Simulation summary

## tetragonal La$_{7}$Se$_{10}$ (space group I$\bar{4}$)
r²SCAN results
mass density: 6.18 g/cm^3
ΔE vs. competing phases: 7 meV/atom
crystal binding energy relative to isolated atoms: 5.44 eV atom⁻¹
D(E$_{F}$): 0.49 per eV per atom

## monoclinic As$_{2}$Te$_{3}$ (space group P2$_{1}$/c)
r2SCAN+rVV10 results
mass density: 5.74 g/cm^3
ΔE vs. competing phases: 23 meV/atom
crystal binding energy relative to isolated atoms: 2.71 eV atom⁻¹
expt.: density = 6.1 g/cm³; As2Te3 (C2/m): cohesive energy = 2.64 eV per atom (heats of formation)

## triclinic Ru$_{4}$Ir$_{6}$Sb$_{11}$Te$_{9}$ (space group P1)
r²SCAN results
mass density: 9.93 g/cm^3
ΔE vs. competing phases: 64 meV/atom
crystal binding energy relative to isolated atoms: 4.25 eV atom⁻¹
D(E$_{F}$): 0.15 per eV per atom

## triclinic RbMg$_{4}$AlV$_{4}$Si$_{16}$O$_{48}$ (space group P$\bar{1}$)
r²SCAN results
mass density: 2.77 g/cm^3
crystal binding energy relative to isolated atoms: 6.16 eV atom⁻¹

## hexagonal SrNiO$_{3}$ (space group P6$_{3}$22)
r2SCAN+U results
mass density: 4.70 g/cm^3

## rhombohedral GaSnS$_{3}$Cl (space group R$\bar{3}$)
r2SCAN+rVV10 results
mass density: 3.51 g/cm^3
ΔE vs. competing phases: 81 meV/atom
crystal binding energy relative to isolated atoms: 3.54 eV atom⁻¹

## monoclinic La$_{2}$MgSnO$_{6}$ (space group P2$_{1}$/c)
r²SCAN results
mass density: 6.59 g/cm^3
ΔE vs. competing phases: 21 meV/atom
crystal binding energy relative to isolated atoms: 6.04 eV atom⁻¹

## orthorhombic NaCu$_{5}$S$_{3}$ (space group Cmcm)
r²SCAN results
mass density: 4.82 g/cm^3
crystal binding energy relative to isolated atoms: 3.68 eV atom⁻¹